Relaxed structures from a DFT study of randomly placed Al atoms on Si sites in NiSi2 (Fm-3m); 2.9 per 100 lattice sites, or 4% of the Si sites

They can include metastable forms, forms that only their symmetry keeps from distorting, and reference structures, such as a clean host or a free molecule. Many lattices were held, and may come from another functional. Learned potentials proposed many of the starting structures, and made any amorphous part.

A periodic cell (6 Al, 69 Ni and 132 Si atoms), relaxed in PBEsol with the lattice free:
207
Lattice="5.3674 -8.0597 8.0704 -10.8043 -8.124 -2.708 8.0727 -8.0917 -10.8072" pbc="T T T"
Si -1.409 -14.878 -12.152
Ni 2.659 -13.425 -10.882
Ni -0.073 -16.246 -10.846
Ni -2.735 -13.515 -10.793
Ni 5.382 -10.792 -10.806
Si -1.393 -17.56 -9.472
Si 1.31 -17.54 -9.463
Si -4.085 -14.857 -9.468
Si -1.363 -14.853 -9.462
Al 1.302 -14.843 -9.471
Al 4.008 -14.835 -9.469
Si 1.318 -12.158 -9.466
Si 4.018 -12.154 -9.476
Si -1.387 -12.149 -9.461
Si 6.721 -12.138 -9.457
Si 4.032 -9.453 -9.453
Si 6.724 -9.444 -9.46
Ni -0.048 -18.913 -8.128
Ni 2.65 -16.25 -8.056
Ni -2.731 -16.196 -8.131
Ni -5.43 -13.509 -8.115
Ni -0.072 -13.457 -8.077
Ni 5.4 -13.458 -8.082
Ni -2.726 -10.795 -8.101
Ni 2.676 -10.806 -8.118
Ni 8.073 -10.789 -8.112
Ni 5.379 -8.095 -8.111
Si 1.316 -20.241 -6.78
Si 1.29 -17.566 -6.762
Si -1.388 -17.546 -6.784
Si 4.01 -17.55 -6.751
Si -4.078 -14.853 -6.772
Si -1.393 -14.847 -6.771
Si 1.31 -14.844 -6.774
Si 4.008 -14.842 -6.786
Si 6.712 -14.834 -6.761
Si -6.771 -12.162 -6.766
Si -4.081 -12.152 -6.771
Si 1.32 -12.146 -6.763
Si 4.021 -12.142 -6.765
Si 6.727 -12.126 -6.759
Si 9.412 -12.132 -6.758
Si -1.365 -9.462 -6.755
Si 1.34 -9.462 -6.752
Si 4.02 -9.443 -6.772
Si 6.731 -9.434 -6.763
Si 4.035 -6.746 -6.754
Si -1.388 -12.134 -6.737
Si -4.065 -9.447 -6.749
Ni 2.646 -18.904 -5.414
Ni -0.049 -16.202 -5.429
Ni 5.363 -16.179 -5.422
Ni -2.746 -13.503 -5.421
Ni 2.666 -13.49 -5.422
Ni 8.069 -13.48 -5.416
Ni -5.424 -10.805 -5.417
Ni -0.013 -10.798 -5.4
Ni 5.371 -10.777 -5.43
Ni -2.705 -8.126 -5.393
Ni 2.682 -8.096 -5.417
Si 1.282 -20.235 -4.078
Si 3.986 -20.235 -4.065
Si 6.669 -20.19 -4.127
Si -1.402 -17.551 -4.082
Si 1.311 -17.533 -4.079
Si 3.998 -17.531 -4.098
Si 6.704 -17.518 -4.073
Si 9.408 -17.496 -4.081
Si -1.404 -14.868 -4.085
Si -4.087 -14.849 -4.073
Si 1.307 -14.845 -4.098
Si 4.016 -14.828 -4.081
Si 6.713 -14.827 -4.081
Si 9.413 -14.82 -4.069
Si 12.114 -14.815 -4.101
Si -6.773 -12.164 -4.077
Si -4.08 -12.154 -4.068
Si -1.385 -12.153 -4.079
Si 1.328 -12.146 -4.051
Si 4.022 -12.132 -4.086
Si 6.717 -12.124 -4.078
Si 9.405 -12.122 -4.061
Si -9.463 -9.478 -4.063
Si -6.763 -9.457 -4.054
Si -4.075 -9.458 -4.063
Si 1.33 -9.44 -4.07
Si 4.044 -9.42 -4.075
Si 6.701 -9.408 -4.086
Si -1.37 -6.75 -4.065
Si 1.341 -6.749 -4.061
Si 4.022 -6.737 -4.07
Si 1.333 -4.049 -4.058
Si -1.358 -9.461 -4.047
Si -4.052 -6.775 -4.038
Ni -0.068 -13.533 -2.768
Ni 10.793 -13.492 -2.757
Ni 2.714 -10.754 -2.76
Ni 8.025 -10.736 -2.758
Ni 5.333 -18.862 -2.738
Ni -0.016 -18.845 -2.701
Ni -2.749 -16.201 -2.727
Ni 2.662 -16.175 -2.749
Ni 8.055 -16.165 -2.719
Ni -5.427 -13.501 -2.717
Ni 5.374 -13.475 -2.739
Ni -8.112 -10.825 -2.725
Ni -2.731 -10.815 -2.728
Ni -5.417 -8.12 -2.702
Ni -0.008 -8.087 -2.727
Ni 5.372 -8.062 -2.715
Ni -2.705 -5.401 -2.716
Ni 2.681 -5.395 -2.712
Si 1.3 -20.216 -1.376
Si -1.392 -17.528 -1.375
Si 1.313 -17.5 -1.38
Si 3.997 -17.52 -1.383
Si 6.698 -17.53 -1.396
Si -4.074 -14.841 -1.371
Si -1.391 -14.84 -1.383
Si 1.321 -14.827 -1.38
Si 4.034 -14.847 -1.405
Si 6.702 -14.827 -1.373
Si 9.398 -14.798 -1.383
Si 12.107 -14.809 -1.379
Si -6.769 -12.154 -1.366
Si -4.072 -12.147 -1.374
Si -1.362 -12.142 -1.367
Al 1.323 -12.14 -1.386
Si 4.02 -12.136 -1.378
Si 6.709 -12.118 -1.384
Al 9.406 -12.113 -1.374
Si -9.465 -9.484 -1.373
Si -6.773 -9.463 -1.368
Si -4.065 -9.454 -1.361
Si 1.327 -9.452 -1.369
Si -1.38 -9.44 -1.401
Si 4.018 -9.427 -1.377
Si 6.709 -9.421 -1.37
Si -4.077 -6.738 -1.366
Si -1.36 -6.75 -1.37
Si 1.325 -6.749 -1.37
Si 4.026 -6.732 -1.357
Si -1.365 -4.055 -1.36
Si 1.34 -4.051 -1.354
Si -4.04 -4.037 -1.375
Si -6.76 -6.764 -1.342
Ni -2.697 -8.108 -0.067
Ni -0.043 -16.174 -0.033
Ni 5.363 -16.198 -0.037
Ni -2.723 -13.484 -0.028
Ni 2.742 -13.549 -0.038
Ni 8.013 -13.492 0.001
Ni -5.423 -10.803 -0.023
Ni 5.359 -10.776 -0.028
Ni -0.086 -10.732 -0.025
Ni 2.669 -8.085 -0.018
Ni -0.017 -5.4 -0.012
Ni -0.005 -0.013 -0.006
Si -1.402 -17.522 1.305
Si -4.075 -14.831 1.314
Si -1.383 -14.834 1.326
Si 1.327 -14.828 1.308
Si 4.03 -14.847 1.334
Si 6.681 -14.828 1.321
Si -6.772 -12.144 1.32
Si -4.063 -12.131 1.322
Si -1.369 -12.135 1.334
Al 1.325 -12.14 1.329
Si 3.999 -12.125 1.317
Si 6.697 -12.115 1.328
Si 9.394 -12.103 1.304
Si -4.085 -9.417 1.312
Si -1.389 -9.42 1.335
Si 1.31 -9.444 1.327
Si 4.023 -9.423 1.33
Si 6.706 -9.422 1.317
Si -1.39 -6.745 1.325
Si 1.325 -6.744 1.337
Si 4.02 -6.73 1.327
Si 1.333 -4.044 1.332
Ni -2.762 -10.758 2.644
Ni -2.748 -16.186 2.668
Ni -0.035 -13.558 2.684
Ni -5.415 -13.482 2.659
Ni 5.355 -13.462 2.676
Ni 8.053 -10.759 2.669
Ni 2.702 -10.738 2.708
Ni -0.026 -8.07 2.678
Ni 5.378 -8.06 2.676
Ni 2.678 -5.382 2.684
Si -4.09 -14.84 4.022
Si -1.41 -14.828 4.037
Si -4.073 -12.132 4.018
Al -1.383 -12.133 4.027
Si 1.301 -12.12 4
Si 4.011 -12.114 4.023
Si -1.381 -9.436 4.007
Si 1.333 -9.409 4.023
Si 4.03 -9.404 4.03
Si 6.712 -9.412 4.027
Si 1.325 -6.731 4.027
Si 4.035 -6.716 4.032
Ni -2.788 -13.513 5.403
Ni 5.362 -10.767 5.374
Ni 0.005 -10.721 5.384
Ni 2.681 -8.06 5.372
Si 4.019 -9.414 6.719

A periodic cell (6 Al, 69 Ni and 132 Si atoms), relaxed in PBEsol with the lattice free:
207
Lattice="8.0694 8.062 -5.3668 -10.8108 8.1054 -2.6955 0.0002 8.1089 13.4876" pbc="T T T"
Si -4.099 14.82 -6.71
Si -1.406 14.836 -6.721
Ni -0.03 10.769 -5.364
Ni -2.739 13.48 -5.364
Ni 8.016 8.093 -5.34
Si 4.034 6.728 -4.031
Si -4.065 9.433 -4.037
Si -1.379 9.429 -4.022
Si 1.316 9.416 -4.025
Si 4.017 9.418 -4.025
Si 6.709 9.433 -4.014
Al -6.768 12.139 -4.031
Si -4.092 12.135 -4.023
Si -1.387 12.127 -4.031
Si 1.317 12.121 -4.026
Si 4.007 12.099 -4.04
Si -4.079 14.84 -4.026
Si -1.388 14.821 -4.026
Si 1.311 14.819 -4.027
Ni 2.659 5.417 -2.715
Ni -5.414 8.094 -2.685
Ni -0.037 8.08 -2.673
Ni 5.371 8.081 -2.671
Ni -2.727 10.786 -2.681
Ni 2.663 10.763 -2.678
Ni -0.033 13.472 -2.683
Ni -2.723 16.183 -2.678
Ni -8.145 10.761 -2.645
Ni -5.393 13.527 -2.645
Si -4.056 4.045 -1.34
Si -1.349 4.049 -1.336
Si 1.365 4.043 -1.322
Si -4.066 6.746 -1.335
Si -1.368 6.737 -1.318
Si 1.335 6.738 -1.338
Si 4.031 6.721 -1.329
Si -6.764 6.755 -1.333
Si -9.485 9.438 -1.329
Si -6.765 9.442 -1.337
Si -4.072 9.442 -1.333
Si -1.378 9.435 -1.332
Si 1.319 9.425 -1.327
Si 4.024 9.429 -1.332
Si 6.718 9.424 -1.321
Si -6.771 12.146 -1.344
Si -4.066 12.145 -1.333
Si -1.378 12.13 -1.33
Si 1.317 12.122 -1.333
Si 4.01 12.124 -1.325
Si -4.062 14.849 -1.311
Si -1.37 14.825 -1.335
Si 1.331 14.814 -1.327
Si -4.085 17.528 -1.335
Si -1.382 17.523 -1.322
Ni -2.703 2.692 -0.011
Ni -5.409 5.402 0.002
Ni -0.003 5.396 0.013
Ni -8.118 8.105 0.009
Ni -2.719 8.089 0.015
Ni 2.688 8.085 0.01
Ni -5.415 10.802 0.007
Ni -0.033 10.779 0.011
Ni 5.366 10.769 0.019
Ni -2.712 13.486 0.025
Ni -5.429 16.194 0.026
Ni -0.029 16.165 0.012
Ni -2.744 18.863 0.016
Ni 2.627 13.434 0.056
Si -1.346 4.028 1.339
Si -9.452 9.465 1.347
Si -6.776 9.465 1.343
Si -6.767 12.147 1.347
Si 1.34 4.043 1.362
Si -4.063 6.744 1.368
Si -1.356 6.747 1.369
Si 1.342 6.742 1.361
Si 4.036 6.741 1.365
Si -4.062 9.449 1.356
Si -1.373 9.435 1.369
Si 4.025 9.431 1.372
Si 1.347 9.451 1.35
Si -9.467 12.15 1.36
Si -4.068 12.137 1.363
Si -1.366 12.133 1.369
Si 1.307 12.112 1.386
Si 4.023 12.127 1.365
Si 6.712 12.116 1.373
Si -6.78 14.843 1.363
Si -4.075 14.835 1.361
Si -1.372 14.831 1.374
Si 1.319 14.825 1.374
Si 4.009 14.823 1.369
Si -4.083 17.536 1.376
Si -1.389 17.514 1.354
Si 1.315 17.514 1.37
Si -1.393 20.214 1.37
Ni -2.705 5.335 2.639
Ni -0.002 2.699 2.713
Ni 2.688 5.392 2.711
Ni -5.446 8.135 2.664
Ni 0.024 8.129 2.679
Ni -8.11 10.811 2.701
Ni -2.716 10.79 2.715
Ni 2.687 10.783 2.726
Ni -5.425 13.487 2.703
Ni -0.027 13.482 2.728
Ni 5.365 13.473 2.712
Ni -2.729 16.18 2.713
Ni 2.659 16.173 2.731
Ni -0.062 18.841 2.689
Ni -2.769 21.538 2.685
Si -1.351 4.063 4.046
Al -4.057 6.755 4.047
Si -6.758 9.46 4.041
Si 6.714 12.117 4.047
Al -1.358 6.747 4.058
Si 1.324 6.744 4.056
Si -4.067 9.438 4.06
Si -1.359 9.436 4.065
Si 1.336 9.44 4.068
Si 4.032 9.434 4.064
Si -9.445 12.147 4.064
Si -4.066 12.14 4.052
Si -1.37 12.13 4.065
Si 1.331 12.135 4.064
Si 4.026 12.134 4.069
Si -6.769 12.151 4.058
Si -6.766 14.844 4.053
Si -4.074 14.836 4.051
Si -1.37 14.842 4.059
Si 1.32 14.835 4.072
Si 4.02 14.821 4.058
Si 6.719 14.822 4.061
Si -6.782 17.544 4.06
Si -4.068 17.545 4.052
Si -1.38 17.532 4.064
Si 1.326 17.541 4.071
Si -4.079 20.229 4.07
Si -1.367 20.242 4.067
Ni 0.032 5.361 5.432
Ni 2.691 8.082 5.403
Ni -5.423 10.811 5.392
Ni -0.012 10.795 5.41
Ni 5.374 10.784 5.414
Ni -8.097 13.5 5.41
Ni -2.717 13.496 5.389
Ni 2.673 13.481 5.414
Ni 5.344 16.118 5.444
Ni -5.415 16.197 5.381
Ni -0.025 16.186 5.415
Ni -2.719 18.885 5.405
Ni -2.71 8.165 5.466
Ni 2.705 18.836 5.453
Ni -0.041 21.58 5.495
Si -1.347 6.756 6.734
Si 1.342 9.441 6.748
Si -1.37 12.149 6.747
Si -4.078 12.167 6.741
Si -6.762 14.866 6.747
Si -4.053 14.864 6.734
Si -4.06 17.528 6.745
Si -6.757 17.56 6.733
Si 1.358 6.729 6.754
Si -4.072 9.482 6.764
Si -1.354 9.466 6.787
Si 1.325 12.139 6.765
Si 4.033 12.137 6.763
Si -6.754 12.163 6.764
Si -1.375 14.837 6.755
Si 1.327 14.834 6.761
Si 4.017 14.813 6.782
Si 6.736 14.812 6.765
Si -9.448 14.854 6.761
Si -1.369 17.542 6.757
Si 1.321 17.529 6.773
Si 4.035 17.501 6.773
Si -4.065 20.238 6.756
Si -1.389 20.228 6.779
Si 1.327 20.214 6.766
Ni 0.037 8.068 8.074
Ni 2.685 10.798 8.099
Ni -2.744 10.854 8.086
Ni -0.029 13.49 8.102
Ni 5.379 13.47 8.117
Ni -5.385 13.554 8.071
Ni -8.08 16.245 8.07
Ni -2.706 16.189 8.108
Ni 2.668 16.178 8.119
Ni -5.383 18.864 8.075
Si -4.039 9.451 9.446
Al -1.35 9.453 9.447
Si 1.337 12.149 9.449
Al -6.757 12.163 9.448
Si -4.074 12.172 9.45
Al -9.469 14.866 9.443
Si -6.775 14.859 9.449
Si 1.334 9.456 9.455
Si -1.371 12.144 9.463
Si 4.032 12.133 9.472
Si -1.369 14.836 9.456
Si 1.308 14.846 9.455
Si -4.068 14.856 9.458
Si -6.765 17.561 9.455
Ni 0.022 10.838 10.834
Ni -2.712 13.508 10.811
Si 1.346 9.442 12.149
Si -1.362 9.452 12.124

A periodic cell (6 Al, 69 Ni and 132 Si atoms), relaxed in PBEsol with the lattice free:
207
Lattice="-2.7052 -13.4367 0.0134 -10.8411 2.6994 -8.0758 5.4318 -2.6782 -13.4677" pbc="T T T"
Si -6.757 -12.091 -20.189
Al -6.76 -9.395 -20.195
Si -6.752 -6.72 -20.193
Si -6.761 -4.021 -20.202
Si -4.055 -1.322 -20.201
Ni -5.413 -2.665 -18.854
Ni -5.398 -13.44 -18.833
Ni -8.123 -10.804 -18.837
Ni -5.368 -8.014 -18.809
Ni -2.688 -5.332 -18.833
Si -9.49 -12.074 -17.476
Si -6.763 -12.089 -17.496
Si -4.057 -12.073 -17.497
Si -6.776 -9.384 -17.508
Si -4.054 -9.39 -17.501
Si -6.754 -6.693 -17.493
Si -4.038 -6.679 -17.483
Si -1.35 -6.696 -17.492
Si -6.764 -4.009 -17.5
Si -4.053 -4.001 -17.497
Si -1.33 -3.999 -17.492
Si -6.774 -1.32 -17.509
Si -4.056 -1.328 -17.5
Si -1.339 -1.332 -17.501
Ni -5.412 -10.728 -16.157
Ni 0.007 -5.35 -16.153
Ni -8.12 -2.659 -16.161
Ni -5.417 0.006 -16.157
Ni -2.702 -13.411 -16.145
Ni -0.002 -10.743 -16.148
Ni -8.084 -8.002 -16.112
Ni -2.695 -8.046 -16.146
Ni -5.403 -5.336 -16.144
Ni -2.696 -2.665 -16.147
Si -1.357 -14.752 -14.782
Si -9.483 -12.086 -14.8
Si -6.761 -12.078 -14.812
Si -4.062 -12.073 -14.808
Si -1.341 -12.08 -14.793
Si 1.368 -12.083 -14.802
Si -9.467 -9.385 -14.807
Si -6.763 -9.389 -14.809
Si -4.053 -9.391 -14.81
Si -1.349 -9.395 -14.803
Si 1.357 -9.378 -14.822
Si -9.486 -6.692 -14.793
Si -6.752 -6.679 -14.787
Si -4.056 -6.698 -14.808
Si -1.345 -6.694 -14.805
Si 1.363 -6.696 -14.815
Si -6.776 -4.007 -14.807
Si -4.053 -4.002 -14.798
Si -1.349 -4.014 -14.799
Si 1.366 -4.013 -14.8
Si -6.772 -1.324 -14.806
Si -4.064 -1.329 -14.807
Si -1.34 -1.323 -14.805
Ni -5.407 -13.417 -13.46
Ni -8.115 -10.75 -13.468
Ni -2.707 -10.738 -13.46
Ni 2.693 -10.706 -13.498
Ni -5.394 -8.047 -13.464
Ni 0.003 -8.041 -13.474
Ni -2.704 -5.355 -13.459
Ni 2.73 -5.369 -13.47
Ni -8.121 -5.345 -13.452
Ni -5.424 -2.669 -13.462
Ni 0.002 -2.675 -13.457
Ni 0.017 -13.418 -13.445
Ni -8.121 0.007 -13.45
Si 1.365 -14.786 -12.114
Si -9.477 -12.077 -12.108
Si -6.769 -12.085 -12.113
Si -4.044 -12.089 -12.108
Si -1.343 -12.079 -12.109
Si 1.384 -12.079 -12.096
Si -9.461 -9.413 -12.107
Si -6.743 -9.41 -12.133
Si -4.056 -9.397 -12.111
Si -1.357 -9.375 -12.12
Si 1.362 -9.388 -12.123
Si -9.465 -6.698 -12.093
Si -6.761 -6.706 -12.122
Si -4.053 -6.698 -12.107
Si -1.353 -6.71 -12.119
Si 1.384 -6.725 -12.13
Si -9.489 -4.011 -12.118
Si -6.765 -4.018 -12.104
Si -4.07 -4.017 -12.117
Si -1.349 -4.014 -12.101
Si 1.364 -4.029 -12.129
Si 4.072 -4.026 -12.126
Si -9.474 -1.341 -12.111
Si -6.774 -1.334 -12.108
Si -4.072 -1.312 -12.128
Si -1.356 -1.33 -12.12
Si 1.369 -1.336 -12.114
Ni -2.692 -13.437 -10.764
Ni -10.832 -10.752 -10.762
Ni -5.405 -10.754 -10.77
Ni -0.022 -10.698 -10.797
Ni -8.068 -8.086 -10.803
Ni 2.74 -8.062 -10.778
Ni -2.711 -8.046 -10.766
Ni -5.414 -5.365 -10.763
Ni 0.039 -5.398 -10.811
Ni -10.869 -5.323 -10.796
Ni -8.119 -2.684 -10.762
Ni 2.711 -2.693 -10.773
Ni -2.742 -2.641 -10.798
Ni -5.424 0.024 -10.768
Si -9.482 -12.077 -9.408
Si -6.755 -12.088 -9.412
Si -4.059 -12.111 -9.429
Si -1.329 -12.085 -9.417
Al 1.364 -12.081 -9.415
Si -12.198 -9.412 -9.421
Si -9.452 -9.4 -9.434
Si -6.763 -9.413 -9.422
Si -4.062 -9.397 -9.421
Si -1.35 -9.383 -9.412
Si 1.377 -9.403 -9.423
Al -9.474 -6.711 -9.425
Si -6.775 -6.709 -9.413
Si -4.078 -6.724 -9.417
Si -1.347 -6.7 -9.424
Si 1.381 -6.71 -9.444
Si -9.479 -4.033 -9.413
Si -6.764 -4.023 -9.419
Si -4.05 -4.022 -9.418
Al -1.357 -4.031 -9.424
Si 1.345 -4.026 -9.424
Si -9.468 -1.355 -9.407
Si -6.769 -1.331 -9.422
Si -4.068 -1.329 -9.425
Si -1.345 -1.347 -9.418
Si 1.362 -1.339 -9.421
Si -9.476 1.346 -9.42
Ni -8.111 -10.755 -8.067
Ni -2.734 -10.768 -8.113
Ni -10.827 -8.13 -8.081
Ni -5.428 -8.067 -8.067
Ni 0.044 -8.02 -8.105
Ni -10.832 -2.684 -8.066
Ni -5.418 -2.673 -8.081
Ni -8.119 0.01 -8.066
Ni -2.702 0 -8.08
Ni -0.019 -13.456 -8.031
Ni -2.749 -5.415 -8.047
Ni -8.089 -5.331 -8.035
Ni 0.03 -2.655 -8.044
Si -6.757 -12.095 -6.717
Si -4.052 -12.086 -6.721
Si -1.34 -12.062 -6.726
Si -9.479 -9.414 -6.724
Si -6.768 -9.403 -6.718
Si -4.052 -9.405 -6.725
Al -1.343 -9.398 -6.722
Si -9.491 -6.712 -6.735
Si -6.78 -6.716 -6.72
Si -4.09 -6.725 -6.705
Si -1.359 -6.73 -6.723
Si 1.366 -6.702 -6.731
Si -9.474 -4.015 -6.714
Si -6.762 -4.001 -6.707
Si -4.088 -4.046 -6.735
Si -1.359 -4.038 -6.746
Si 1.36 -4.022 -6.729
Si -9.479 -1.332 -6.724
Si -6.763 -1.331 -6.724
Si -4.059 -1.339 -6.734
Si -1.35 -1.336 -6.714
Si 1.361 -1.33 -6.702
Si -6.76 1.351 -6.726
Ni -2.675 -13.39 -5.386
Ni -5.412 -10.743 -5.373
Ni -8.132 -8.061 -5.377
Ni -5.441 -5.369 -5.361
Ni 0.003 -5.363 -5.393
Ni -2.741 -2.718 -5.418
Ni -5.406 0.008 -5.379
Ni 0.052 -10.769 -5.34
Ni -2.75 -8.033 -5.336
Si -6.768 -12.079 -4.015
Si -4.061 -12.095 -4.02
Si -1.334 -12.081 -4.017
Si -6.777 -9.404 -4.032
Si -4.065 -9.409 -4.014
Si -1.354 -9.404 -4.037
Si -6.786 -6.716 -4.025
Si -4.083 -6.702 -4.013
Si -1.367 -6.688 -4.042
Si -4.072 -4.02 -4.035
Si -1.354 -4.018 -4.05
Si -4.052 -1.339 -4.035
Al -1.355 -1.339 -4.033
Si 1.345 -1.345 -4.043
Ni -2.705 -10.745 -2.674
Ni -2.713 -5.346 -2.69
Ni 0.041 -2.728 -2.666
Ni -2.745 0.038 -2.651
Si -1.356 -1.353 -1.366
Si -4.056 -12.085 -1.321
Si -1.333 -9.405 -1.333
Si -1.36 -6.706 -1.35
Si -1.342 -4.035 -1.339
Ni -0.007 -0.023 -0.009
